DFT results

Calculations on an ordered substitutional alloy with Mn occupying 1/16 of the Cu sites in Cu (copper) (Fm3̄m, cubic) (Cu₁₅Mn, neutral, Im-3m symmetry) with RPBE yield a mean lattice constant a (of the host's cell) of 3.691 Å.
Calculations on an ordered substitutional alloy with Sn occupying 1/8 of the In sites in InP (indium monophosphide) (F4̄3m, cubic) (neutral In₇SnP₈ supercell, space group F4̄3m) with RPBE yield a mean lattice constant a (of the host's cell) of 6.057 Å.
With r2SCAN meta-GGA, we obtain for an ordered substitutional alloy with Mg occupying 1/16 of the Mo sites in Mo (molybdenum) (Im3̄m, cubic) (neutral Mo₁₅Mg supercell, space group Pm-3m) a mean lattice constant a (of the host's cell) of 3.154 Å.
Calculations on an ordered alloy with Mg on 1 of 16 Ru sites in Ru (P63/mmc) (neutral Ru15Mg cell of symmetry P-6m2) with DFT (PBEsol) yield a mean lattice constant a (of the host's cell) of 2.699 Å and a mean lattice constant c (of the host's cell) of 4.273 Å.